Simulation summary

formula & space group & case & method & result \\
\hline
Mo$_2$RhNi & Pmmm & - & DFT (LDA) & DOS near E$_F$ (about ±0.2 eV) 0.800 states/eV per atom; mean magnitude of the group velocity on the Fermi surface 3.639 10⁵ m/s \\
GaAl$_2$P$_2$As & P3m1 & - & ωB97X & theoretical minimum direct energy gap 7.098 eV \\
BeSe & P4/nmm & uniaxial [100] strain of +1%, laterally clamped & rVV10 & E(ε) − E(0) 0.668 meV/atom; applied uniaxial stress (σ > 0 for tension) 1.179 GPa \\
AgIn$_3$As$_2$S$_2$ & P-4m2 & - & DFT-PBEsol & volume per atom 26.0 Å^3/atom \\